Computed values

According to r²SCAN and r²SCAN+rVV10, Ba2Ca2Bi2S (#139) has a wavenumber of the highest-lying longitudinal polar phonon of 389 cm-1.
According to r2SCAN, Ca2Zr3O8 (#12) has a wavenumber of the highest-lying longitudinal polar phonon of 687 cm-1.
According to r2SCAN, K3MnCrO8 (R3m) has a wavenumber of the highest-lying longitudinal polar phonon of 1027 cm-1.
At the r2SCAN level, ScInS2 (#194) shows a wavenumber of the highest-lying longitudinal polar phonon of 367 cm-1.
According to r2SCAN, CaYAlO4 (I4mm) has a wavenumber of the highest-lying longitudinal polar phonon of 867 cm-1.
At the r2SCAN level, Ca2SiS4 (Pnma) shows a wavenumber of the highest-lying longitudinal polar phonon of 575 cm-1.
According to r²SCAN+rVV10 and PBEsol+U, Mn2Zr3Se8 (#12) has a wavenumber of the highest-lying longitudinal polar phonon of 261 cm-1.
At the r²SCAN and r²SCAN+rVV10 level, Sr2B2S5 (P1) shows a wavenumber of the highest-lying longitudinal polar phonon of 972 cm-1.
At the r2SCAN level, AgAuF4 (#140) shows a wavenumber of the highest-lying longitudinal polar phonon of 592 cm-1.
According to r2SCAN, SrCa2WO6 (#146) has a wavenumber of the highest-lying longitudinal polar phonon of 786 cm-1.
According to r²SCAN and PBEsol, GdTa3O9 (#12) has a wavenumber of the highest-lying longitudinal polar phonon of 938 cm-1.
According to r²SCAN+U+rVV10 and HSE06, CoMn2O6 (C2/m) has a wavenumber of the highest-lying longitudinal polar phonon of 724 cm-1.